{"compound": "clean W(100)", "system": "one impact of a neutral 25 eV He atom, θ = 0° from the surface normal, impact parameters b1 = 1.16 Å and b2 = 1.63 Å (both top-layer W), T_slab = 0 K, depth = 0 at the topmost host atom, negative above", "method": "r2SCAN molecular dynamics", "remark": "one trajectory, not a mean", "slab KE at t = 12.8 fs [eV]": 0.35, "slab KE at t = 15.3 fs [eV]": 0.58, "slab KE at t = 36 fs [eV]": 2.17, "slab KE at t = 60.4 fs [eV]": 3.81, "slab KE at t = 124.9 fs [eV]": 6.21, "slab KE at t = 247.8 fs [eV]": 6.13}
{"compound": "α-cristobalite SiO2(101) with 4.9 OCH3 per nm²", "system": "one impact of a neutral 25 eV Ar atom, θi = 0°, aimed at a spot 0.1 Å from the highest-lying Si atom, trajectory line 1.24 Å from H lying 1.9 Å above the top and 1.33 Å from C lying 0.8 Å above the top, T = 0 K, depth counted down from the host's highest atom, negative above it", "method": "r2SCAN molecular dynamics", "remark": "the total energy wasn't well conserved; one trajectory, not a mean", "slab KE at t = 42.2 fs [eV]": 10.31, "slab KE at t = 72.1 fs [eV]": 6.20, "slab KE at t = 111.7 fs [eV]": 9.90, "slab KE at t = 189.6 fs [eV]": 9.45, "slab KE at t = 250 fs [eV]": 7.95, "slab KE at t = 290.1 fs [eV]": 7.77}
{"compound": "unterminated amorphous Al2O3", "system": "one impact of a neutral 50 eV Ar atom, normal incidence, aimed 0.1 Å from the highest Al atom, along a line passing 0.10 Å from Al 0.5 Å below the top and 1.69 Å from O at the top, slab at 0 K, depths measured down from the host's highest atom, negative above it", "method": "r2SCAN molecular dynamics", "remark": "one trajectory, not a mean; a learned potential made the glass", "slab KE at t = 39.1 fs [eV]": 26.83, "slab KE at t = 65.2 fs [eV]": 22.81, "slab KE at t = 89.1 fs [eV]": 20.02, "slab KE at t = 113.2 fs [eV]": 16.81, "slab KE at t = 136.3 fs [eV]": 16.55, "slab KE at t = 177.3 fs [eV]": 14.97}
{"compound": "clean Cu(111)", "system": "one impact of a neutral 75 eV Ar atom, impact along the surface normal, target point offset 0.1 Å from the center of the largest top-layer opening, initial lateral distances 1.36 and 1.47 Å to top Cu atoms, substrate temperature 0 K, depths referenced to the highest host atom, positive inward", "method": "r2SCAN molecular dynamics", "remark": "one trajectory, not a mean", "slab KE at t = 22.7 fs [eV]": 11.64, "slab KE at t = 27.3 fs [eV]": 18.39, "slab KE at t = 48.4 fs [eV]": 36.03, "slab KE at t = 137.6 fs [eV]": 16.72, "slab KE at t = 243 fs [eV]": 14.77, "slab KE at t = 303.9 fs [eV]": 13.90}
{"compound": "Si(111):H (one H per top Si atom) after exchange of 7.8 H per nm² for F", "system": "one impact of a neutral 25 eV Ar atom, normal incidence, aimed 0.1 Å from the highest Si atom, on a line passing 0.10 Å from an F 1.6 Å above the top and 0.10 Å from an Si at the top, slab at 0 K, depths below the host's highest atom, negative above it", "method": "r2SCAN molecular dynamics", "remark": "one trajectory, not a mean", "slab KE at t = 91.9 fs [eV]": 9.31, "slab KE at t = 132.7 fs [eV]": 3.09, "slab KE at t = 174.7 fs [eV]": 4.11, "slab KE at t = 216.7 fs [eV]": 3.38, "slab KE at t = 258.7 fs [eV]": 3.59, "slab KE at t = 300.7 fs [eV]": 3.26}